RPBE on rescaled r²SCAN geometries predicts that Ar at a vacancy trap on the Ir sublattice of iridium monosilicide (Pnma) (Ar next to 1 Ir and 5 Si, host Si displaced off the lattice sites) (remark: not checked against measurements; the small cell strains the interstitial, raising its energy) has a ZPE-uncorrected E_bind(Ar_i–vacancy) with attraction taken as positive of 2.03 eV and a zero-point-corrected vacancy binding energy E_bind of interstitial Ar (ZPE from r2SCAN, positive when binding is favorable) of 2.02 eV.
transition-state theory on ωB97M-V//r²SCAN+rVV10 gives the reaction O-H* + ZnEt2 → O-ZnEt* + C2H6 (first ligand exchange) on Si0.5Ge0.5(100), with OH on each dimer's Si and H on its Ge, on alternate sides of the row (1.22 nm² cell) (remark: r2SCAN+rVV10 missed its lab check on barriers; one random arrangement of the alloy) a log10 k (s⁻¹) for barrier crossing from the adsorbed state, 300 °C of 4.8 and a log10 k (s⁻¹) for barrier crossing from the adsorbed state, 400 °C of 6.0.
DFT-LDA gives (Gd + F)-doped rutile TiO₂ (16-f.u. cell, 1 Ti replaced with Gd, 1 O replaced with F) (lowest arrangement found, stress-free, space group Cm, the ideal rutile cell's axes a ≤ b) (remark: not checked against measurements; the rutile cell can't hold a distortion that may lower it; undoped rutile TiO2 comes out much too soft; includes local shifts around the defects) a mean Ti polar displacement ⟨ua⟩ of 0.025 Å, a mean Ti polar displacement along the b axis of 0.008 Å and a mean Ti polar displacement along the c axis of 0.000 Å.
optB88-vdW on rev-vdW-DF2 geometries gives an ordered monolayer of the alkyne C6H10 (R-C≡CH → RCC* + ½ H2, R = butyl) on clean Ir(111) (4.49 molecules per nm², 2 per cell) (remark: this kind of calculation missed its lab check; such changes were mostly too negative; noisy by about 0.05 eV) a WF shift vs. uncoated substrate of -2.21 eV.
RPBE on rescaled r²SCAN geometries gives a freestanding 0.45 nm (100) film of hafnium nitride (Fm3̄m) (2 atomic layers) (remark: this method missed its lab check on elements' work functions) a WF of 2.64 eV.
rev-vdW-DF2 predicts that the reaction Pt(MeCp)(CH3)3* + H* → Pt(MeCp)(CH3)2* + CH4* on Pt(111) (remark: this method missed its lab check) has a transition-state energy relative to the separately adsorbed reactants of 1.22 eV.
HSE06//r²SCAN+rVV10 gives a reconstructed, F-bearing fluorinated wurtzite ZnO(101̄0) surface with 1.5 HF/nm² adsorbed (1.34 nm² cell) (remark: a rebuilt layer, which a real surface needn't reach) a vacuum-level shift ΔE_vac from the unmodified surface, with the slab-interior potential as reference of -0.26 eV.
DD-PBE0 on HSE06 geometries predicts that the gallium-yttrium pair (Ga_Al–Y_Al) in alpha-alumina (R3̄c) (charge +1, spin 1/2, about C1 symmetry, nucleus: Y with 8 O at 2.07 to 3.07 Å, part of the defect, 4.24 Å from the atom with the most spin) has a Voronoi spin population of the atom of 0.004 electrons.
RPBE molecular dynamics predicts that one impact of a neutral 75 eV Ar atom on initially bare Si(100), with buckled dimers (p(2×2)), after adding 13.5 F per nm² (incident along the normal, aimed at a point 0.1 Å from the highest Si atom, on a line that passes 1.30 Å from F 0.8 Å above the top and 1.50 Å from F 0.6 Å above the top, slab at 0 K) (remark: not checked against measurements; one trajectory, not a mean) has a number of the slab's original bonds that stay broken between surviving atoms after relaxing of 5 and a count of newly formed bonds among the remaining slab atoms after relaxation of 9.
RPBE on rescaled r²SCAN geometries predicts that Cl at a vacancy trap on the B sublattice of tantalum diboride (P6/mmm) (remark: not checked against measurements; the real crystal is probably full of vacancies, unlike this ideal one; the small cell strains the interstitial, raising its energy) has a log10 of the vacancy-to-host-atom ratio at which half of the chlorine is trapped at 100 °C of -32.5, a log10 of the vacancy-to-host-atom ratio at which half of the chlorine is trapped at 400 °C of -18.5 and a log10 of the vacancy-to-host-atom ratio at which half of the chlorine is trapped at 800 °C of -12.0.
HSE06 on r²SCAN geometries gives an O atom (bonded to 3 In and 1 Ga; 3.10 Å from the defect) at an O vacancy (charge 0; the missing O was bonded to 2 Ga and 1 Zn; nearest metals Ga at 1.5 Å, Ga at 1.7 Å, Zn at 2.1 Å, Ga at 3.2 Å and In at 3.5 Å) in amorphous In-Ga-Zn oxide (In:Ga:Zn = 10:1:1) (remark: such values missed their lab check; a learned potential made the glass; it may ionize in a larger cell) a ¹⁷O C_Q of -2.34 MHz.
rev-vdW-DF2 predicts that Rh(Me-amd)(CO)2 adsorbed on Rh(111) precovered with 1.9 Me-amd per nm² (1.57 nm² cell, Me-amd: N,N'-dimethylacetamidinate) (remark: this method missed its lab check on clean surfaces) has a surface binding energy of the adsorbate, Eb (negative if bound) of -3.35 eV.